First-principles data

Formula; Space group; Case; Method; Remark; Result
amorphous SiO2 with 4.1 OH per nm²; -; "reaction O-H* + MoCl5 → O-MoCl4* + HCl at a full inhibitor layer of butyltrihydroxysilane (bound by Si(nBu)(OH)3 + H* → SiC4H11O2* + H2O; 2.8 per nm²), less one molecule per cell,, 1.45 nm² cell, gas at 10 Pa"; transition-state theory on optB88-vdW//r2SCAN+rVV10; "not checked against measurements; one patch of a glass that a learned potential made; the slab has a lower form; with estimated vibrations"; "log10(r_net / s⁻¹) per site at 250 °C, competing reactions neglected 0.1; log10(r_net / s⁻¹) per site at 400 °C, competing reactions neglected 0.0; log10(r_net / s⁻¹) per site at 550 °C, competing reactions neglected -0.3"
monoclinic hafnia; P21/c, monoclinic; Si-S pair (SiHf–SO), charge 0, at a 4-fold site of O, C1 symmetry, local vibrational mode: the only one, mainly a stretch of O-Si; PBEsol at r2SCAN's lattice; "its lab check passed, but had no case like this; may lie within the host's longitudinal optical band"; harmonic wavenumber 822 cm-1
amorphous phase of InGaZnO4 (3 K/ps quench); -; "O atom (bonded to 1 In and 3 Zn; 3.43 Å from the defect) at interstitial H (charge -1; as a hydroxyl; nearest metals Zn at 2.3 Å, Zn at 2.6 Å, Zn at 2.6 Å, In at 2.7 Å and Zn at 2.9 Å)"; r2SCAN; "such values missed their lab check; a learned potential made the glass; metals trap two of the electrons, and in HSE06 such forms are almost never as stable as charge +1; includes a lasting rearrangement of the glass"; "oxygen-17 quadrupolar coupling C_Q 3.22 MHz; EFG tensor asymmetry 0.57"
(0001)-oriented β-Si3N4 covered by NH2 and NH species at respective areal densities of 6.0 and 6.0 per nm²; -; "etch step (*N)SnF3 + HF(g) → *NH + SnF4(g) (HF breaking the last Sn-N back bond; once the site has reacted with 2 HF; Sn in place of the reacting Si atom; the site also has a dative bond to *NH; the site also has a dative bond to *NH2), computational cell spanning 1.50 nm² in the surface plane"; transition-state theory on r2SCAN+rVV10; "this method missed its lab check on barriers; the products lie above the transition state"; "log10 reaction rate (s⁻¹ per free site, from gas, 1 Torr, 250 °C) -1.0; log10 reaction rate (s⁻¹ per free site, from gas, 1 Torr, 600 °C) 0.4; base-10 logarithm of the first-order rate constant in s⁻¹ for reaction of the adsorbed reactant at 25 °C -5.8; base-10 logarithm of the first-order rate constant in s⁻¹ for reaction of the adsorbed reactant at 250 °C 2.0; base-10 logarithm of the first-order rate constant in s⁻¹ for reaction of the adsorbed reactant at 600 °C 6.1"
Ge; Fd-3m; in uniaxial strain normal to (100), lateral lattice held; HSE06 on r2SCAN geometries; on a coarse k-mesh that may miss the band edges; Eg at σ_max(r2SCAN) 0.00 eV
iridium; Fm-3m, cubic; sulfur replacing iridium at the 60-degree (1/2)⟨110⟩ dislocation, slip vector 1/2⟨110⟩ on (111), line sense along ⟨110⟩, one defect per 8.1 Å of dislocation length; PBEsol; -; "shortest bond length of S at the dislocation core 2.29 Å; Loewdin partial charge of the sulfur atom at the dislocation core 0.00 e; core-centre distance of the minimum-energy site 4.5 Å; excess Voronoi volume of its most stable site in the clean dislocation core 8.2 %"
gas-phase reaction WCl5 + NH3 → WCl4(NH2) + HCl; -; -; ωB97M-V//PBE0-D3(BJ); "not checked against measurements; spin-orbit coupling is treated only roughly; the barrier from the reactants' complex may be much higher"; "single-step enthalpy barrier at 298 K from separated reactants 15.2 kJ mol⁻¹; Gibbs free energy of activation at 298 K and 1 bar (one step, relative to separated reactants) 59 kJ mol⁻¹; Gibbs free energy of activation at 500 K and 1 bar (one step, relative to separated reactants) 90 kJ mol⁻¹; Gibbs free energy of activation at 700 K and 1 bar (one step, relative to separated reactants) 119 kJ mol⁻¹"
clean tungsten (110) surface; -; "H2 adsorbed on a full inhibitor layer of bis(dimethylamino)dimethylsilane (bound by SiMe2(NMe2)2 → SiC4H12N* + C2H6N*; 1.3 per nm²), 1.48 nm² surface unit cell, gas-phase pressure of 10 Pa"; transition-state theory on rev-vdW-DF2//r2SCAN+rVV10; r2SCAN+rVV10 missed its lab check on layers' densities and losses; log10 θ_mol,eq (fractional, non-reactive) at 250 °C -6.8
CH4(ads) → CH3(ads) + H(ads) on the Ru(0001) surface; -; -; r2SCAN+rVV10//rev-vdW-DF2; not checked against measurements; reaction energy for separately adsorbed reactants and products -0.67 eV
β-silicon carbide; -; Fe on the C site (FeC), q = +1, S = 1/2, Fe displaced into an interstitial-vacancy-like configuration, defect density 1e20 cm⁻³, without electron-phonon scattering; r2SCAN + T-matrix and Boltzmann transport; "this method missed its lab check on dopants that give free carriers; the defect's scattering is probably a little low; leaves out scattering by the defect's spin or reorientation"; "mean phonon-defect scattering rate at 2 THz (force-constant perturbation only) 0.57 ns⁻¹; mean phonon-defect scattering rate at 3 THz (force-constant perturbation only) 4.0 ns⁻¹; mean phonon-defect scattering rate at 4 THz (force-constant perturbation only) 24 ns⁻¹; mean phonon-defect scattering rate at 6 THz (force-constant perturbation only) 240 ns⁻¹; mean phonon-defect scattering rate at 8 THz (force-constant perturbation only) 160 ns⁻¹; mean phonon-defect scattering rate at 12 THz (force-constant perturbation only) 140 ns⁻¹"
bare Mo(110); -; "Cl atom (in Cl4Mo; bonded to Mo, and to Mo of the surface; one of 2 alike) of the adsorbed product of the step MoCl5 → MoCl4* + Cl*, coverage 0.89 per nm²"; r2SCAN ΔSCF on r2SCAN+rVV10 geometries; "its lab check passed, but had no case like this; the product may have lower forms"; Cl 2p3/2 core-level binding energy relative to EF (calibrated against one experimental peak) 198.89 eV
otherwise Cl-terminated Si(001)-(2×1); -; reaction Si3H8(g) → Si2H5* + SiH3* (dissociative adsorption) at the two atoms of one dimer (bare Si and bare Si), calculated in a cell of 2.36 square nanometers; transition-state theory on r2SCAN+rVV10; this method missed its lab check on barriers; "log10 of the first-order rate constant in s⁻¹ for barrier crossing from the adsorbed state at 800 °C 9.7; log10 of the first-order rate constant in s⁻¹ for barrier crossing from the adsorbed state at 1000 °C 10.0"
gaseous NiBr(NH2)⁻; -; anion of: amidobromonickel; ωB97M-V//ωB97X-D3(BJ); -; ground-state multiplicity 2
gas-phase reaction MoO2Cl2 + NH3 → MoO2Cl(NH2) + HCl; -; -; transition-state theory on PBE0-D3(BJ); "not checked against measurements; the barrier from the reactants' complex may be much higher"; "log10 of the pseudo-first-order rate coefficient (s⁻¹) at 200 °C under 100 Pa of the co-reactant -4.1; log10 of the pseudo-first-order rate coefficient (s⁻¹) at 300 °C under 100 Pa of the co-reactant -2.8; log10 of the pseudo-first-order rate coefficient (s⁻¹) at 400 °C under 100 Pa of the co-reactant -2.0"
gas-phase dissociative ionization e⁻ + IrMe(CO)3 → Ir(CO)3⁺ + CH3 + 2 e⁻; -; -; ωB97M-V//ωB97X-D3(BJ); not checked against measurements; thermodynamic energy threshold E_thr at 0 K 10.40 eV
Er-substituted polar orthorhombic ZrO2 with Er on 6.25% of cation sites and 1.56% of the O sites vacant to compensate it; -; zero stress, one Zr30Er2O63 special quasirandom structure (SQS); PBEsol; not checked against measurements; "bulk modulus (Voigt–Reuss–Hill average) 204 GPa; isotropic aggregate shear modulus, (GV + GR)/2 95 GPa"
silicon-doped wurtzite AlN (12.5% of the cation sites) with 4.17% compensating cation vacancies; -; 0 GPa, Al40Si6N48 quasirandom supercell, single configuration, one polar domain; r2SCAN; not checked against measurements; "stress-form piezoelectric constant (e33) 1.45 C m⁻²; stress-form piezoelectric constant (e31) -0.52 C m⁻²; stress-form piezoelectric constant (e15) -0.30 C m⁻²; effective thin-film piezoelectric coefficient e31,f -0.92 C m⁻²"